| compound | space group | functional | remark | result |
|---|---|---|---|---|
| Ni₄VO₄(BO₃) | P2/m | DFT-HSE06 | - | maximum on-site magnetic moment 1.72 Bohr magnetons; saturation magnetic polarisation Js 0.00 T; E(lowest non-FM order) − E(FM) -42 meV per magnetic atom |
| Ba₂SrFeN₃ | P4/nmm | DFT-r2SCAN | - | maximum on-site magnetic moment 1.76 Bohr magnetons; saturation magnetic polarisation Js 0.01 T; absolute value of the spin polarization at EF 10 %; E(lowest non-FM order) − E(FM) -49 meV per magnetic atom |
| Fe₇Ga₄Al₄ | P4̄3m | DFT-PBEsol | - | maximum on-site magnetic moment 1.13 Bohr magnetons; saturation magnetic polarisation Js 0.25 T; absolute value of the spin polarization at EF 71 %; E(lowest non-FM order) − E(FM) 8 meV per magnetic atom |
| Cu₂IrO₅ | Cmmm | DFT-r2SCAN | the magnetic order is undecided | maximum on-site magnetic moment 0.56 Bohr magnetons; saturation magnetic polarisation Js 0.00 T; absolute value of the spin polarization at EF 0.00 %; E(lowest non-FM order) − E(FM) -1 meV per magnetic atom |
| Ni₂CuC₂ | P3̄m1 | DFT-r2SCAN | the magnetic order is undecided | maximum on-site magnetic moment 0.59 Bohr magnetons; saturation magnetic polarisation Js 0.27 T; absolute value of the spin polarization at EF 46 %; E(lowest non-FM order) − E(FM) 1 meV per magnetic atom |
| yttrium monocarbide | Pbam | r2SCAN+rVV10 | the magnetic order is undecided | maximum on-site magnetic moment 0.02 Bohr magnetons; saturation magnetic polarisation Js 0.01 T; absolute value of the spin polarization at EF 10 % |
| Y2MoO7 | P21/c | r2SCAN+rVV10 | - | maximum on-site magnetic moment 0.64 Bohr magnetons; saturation magnetic polarisation Js 0.00 T; E(lowest non-FM order) − E(FM) -2 meV per magnetic atom |
| Ba₅NiO₂ | P1̄ | DFT-r2SCAN | the magnetic order is undecided | maximum on-site magnetic moment 0.70 Bohr magnetons; saturation magnetic polarisation Js 0.00 T; absolute value of the spin polarization at EF 46 % |
| Y9Fe4Ni2 | P-1 | DFT-r2SCAN | - | maximum on-site magnetic moment 2.54 Bohr magnetons; saturation magnetic polarisation Js 0.00 T; absolute value of the spin polarization at EF 0.00 %; E(lowest non-FM order) − E(FM) -12 meV per magnetic atom |
| BaLaMnF₇ | P1̄ | r2SCAN+U | the magnetic order is undecided | maximum on-site magnetic moment 4.21 Bohr magnetons; saturation magnetic polarisation Js 0.38 T; E(lowest non-FM order) − E(FM) 0.0 meV per magnetic atom |
| HoCdMnScO6 | R3 | r2SCAN+U | 4f moments left out | maximum on-site magnetic moment 2.61 Bohr magnetons; saturation magnetic polarisation Js 0.00 T; E(lowest non-FM order) − E(FM) -2.8 meV per magnetic atom |
| AlTi₃O₆ | Pna2₁ | DFT-r2SCAN | - | maximum on-site magnetic moment 0.62 Bohr magnetons; saturation magnetic polarisation Js 0.00 T; E(lowest non-FM order) − E(FM) -39 meV per magnetic atom |
| ReFeNi₂ | P4/mmm | DFT-r2SCAN | the magnetic order is undecided | maximum on-site magnetic moment 2.68 Bohr magnetons; saturation magnetic polarisation Js 0.00 T; absolute value of the spin polarization at EF 0.00 %; E(lowest non-FM order) − E(FM) -110.4 meV per magnetic atom |
| Y₂MnBBi | Cmcm | r2SCAN+rVV10 | - | maximum on-site magnetic moment 1.75 Bohr magnetons; saturation magnetic polarisation Js 0.00 T; absolute value of the spin polarization at EF 0.00 %; E(lowest non-FM order) − E(FM) -29 meV per magnetic atom |
| ZrMo₂O₇ | P2₁/c | r2SCAN+rVV10 | the magnetic order is undecided | maximum on-site magnetic moment 1.00 Bohr magnetons; saturation magnetic polarisation Js 0.20 T; absolute value of the spin polarization at EF 100 %; E(lowest non-FM order) − E(FM) 1 meV per magnetic atom |
| Ca3LaMnBi5 | Pmm2 | DFT-r2SCAN | - | maximum on-site magnetic moment 4.28 Bohr magnetons; saturation magnetic polarisation Js 0.01 T; absolute value of the spin polarization at EF 16 %; E(lowest non-FM order) − E(FM) -221 meV per magnetic atom |